Computed values

Ca₂US₄ in Pbam was studied in r²SCAN, where its minimum U–S interatomic distance equals 2.67 Å and its minimum Ca–S interatomic distance equals 2.86 Å.
Within r²SCAN, VCoRh2 in P4/mmm is found to have a modulus of the cobalt nuclear quadrupole coupling e²Qq/h of 4.97 MHz, a highest zero-field quadrupole resonance frequency of the Co nuclei of 1.07 MHz, an EFG V_zz (Rh) of -5.16 ×10²¹ V/m² and a (V_xx − V_yy)/V_zz at the Rh site of 0.78.
Within r²SCAN, Rh2IrZn in Cm is found to have a lightness in the CIE L*a*b* color space of 87, an a* value of 1, a b* value of 2 and a chroma (C*_ab) of 3.
Within r²SCAN, TiPd₃Al in Cmcm is found to have a partial DOS of Ti 3d states at E_F per eV and Ti atom of 1.20, a partial DOS of Pd 4d states at E_F per eV and Pd atom of 0.22 and a partial DOS of Al 3p states at E_F per eV and Al atom of 0.39.
Within HSE06, Ce(CO₃)₂ in I-42d is found to have a calculated direct band gap of 2.58 eV, a calculated energy gap including spin-orbit interaction of 2.41 eV and a calculated SOC-corrected minimum direct gap of 2.45 eV.
Within r²SCAN, Pr₂MgNi₂ in P4/mbm is found to have a C11 of 80.0 GPa, a C12 of 52.3 GPa, a C13 of 52.4 GPa, a C33 of 91.0 GPa, a C44 of 34.0 GPa and a C66 of 33.1 GPa.
Tl₂SbOF₅ in I4mm was studied in r2SCAN+rVV10, where its volume equals 17.6 Å³ per atom.
Ba₂LaAu in P4mm was studied in r²SCAN, where its La atomic magnetic moment μ(La) equals 0.10 μB.